With PBEsol+DMFT, we obtain for S substituting for O (site 1 of 2) in Ba2CaRuO6 (I4/m) (16.7% S) (remark: not the ground state) a largest paramagnetic-state d-shell local moment at long times of 1.480 μ_B and a maximum short-time (τ = 0) d-shell moment of 2.136 μ_B.